Simulation summary

Compound & Symmetry & Method & Density of states N(E) averaged over approximately E$_F$ ± 0.2 eV [states/eV per atom] \\
\hline
Ta$_3$VCN$_3$ & #156 & r²SCAN & 0.408 \\